r2SCAN run on BaSn(AsO4)2 (space group No. 12) finished: ν of the strongest IR band = 773 cm-1, absolute infrared intensity of the most intense band = 1721 km/mol, total IR intensity = 6887 km/mol, highest LO frequency of the IR-active modes = 950 cm-1
r2SCAN+rVV10 and r2SCAN run on C7H6N4Zn (space group No. 15) finished: ν of the strongest IR band = 1092 cm-1, absolute infrared intensity of the most intense band = 148 km/mol, total IR intensity = 1245 km/mol, highest LO frequency of the IR-active modes = 3212 cm-1
r2SCAN run on Li(H2SeO3)(HSeO3) (lithium trihydrogen selenite) (space group No. 7) finished: ν of the strongest IR band = 2581 cm-1, absolute infrared intensity of the most intense band = 5463 km/mol, total IR intensity = 15385 km/mol, highest LO frequency of the IR-active modes = 3276 cm-1
r2SCAN run on K3Nb(O2)4 (potassium tetraperoxoniobate) (space group No. 121) finished: ν of the strongest IR band = 534 cm-1, absolute infrared intensity of the most intense band = 850 km/mol, total IR intensity = 2724 km/mol, highest LO frequency of the IR-active modes = 896 cm-1
r2SCAN+rVV10 and r2SCAN run on Ba2ZnSb2 (barium zinc antimonide) (space group No. 72) finished: ν of the strongest IR band = 138 cm-1, absolute infrared intensity of the most intense band = 238 km/mol, total IR intensity = 1009 km/mol, highest LO frequency of the IR-active modes = 166 cm-1
r2SCAN+rVV10 and r2SCAN run on Ba2SrCaSe4 (barium strontium calcium selenide) (space group No. 10) finished: ν of the strongest IR band = 123 cm-1, absolute infrared intensity of the most intense band = 298 km/mol, total IR intensity = 1769 km/mol, highest LO frequency of the IR-active modes = 218 cm-1
r2SCAN+U and HSE06 run on V2Si2O7 (space group No. 2) finished: ν of the strongest IR band = 896 cm-1, absolute infrared intensity of the most intense band = 2148 km/mol, total IR intensity = 10569 km/mol, highest LO frequency of the IR-active modes = 1289 cm-1
r2SCAN and HSE06 run on Gd3Lu13O24 (gadolinium lutetium oxide) (space group No. 5) finished: ν of the strongest IR band = 279 cm-1, absolute infrared intensity of the most intense band = 4268 km/mol, total IR intensity = 30099 km/mol, highest LO frequency of the IR-active modes = 621 cm-1
r2SCAN+U and HSE06 run on BaTaV2O8 (barium tantalum vanadium oxide) (space group No. 1) finished: ν of the strongest IR band = 665 cm-1, absolute infrared intensity of the most intense band = 4804 km/mol, total IR intensity = 17130 km/mol, highest LO frequency of the IR-active modes = 984 cm-1
r2SCAN and HSE06 run on Gd3CuGeS7 (space group No. 173) finished: ν of the strongest IR band = 241 cm-1, absolute infrared intensity of the most intense band = 1726 km/mol, total IR intensity = 4572 km/mol, highest LO frequency of the IR-active modes = 440 cm-1
r2SCAN+U and HSE06 run on Ag2CoScF7 (space group Imma) finished: ν of the strongest IR band = 475 cm-1, absolute infrared intensity of the most intense band = 570 km/mol, total IR intensity = 3140 km/mol, highest LO frequency of the IR-active modes = 594 cm-1
r2SCAN run on Sr3Sc4O9 (strontium scandium oxide) (space group No. 146) finished: ν of the strongest IR band = 300 cm-1, absolute infrared intensity of the most intense band = 3493 km/mol, total IR intensity = 15474 km/mol, highest LO frequency of the IR-active modes = 732 cm-1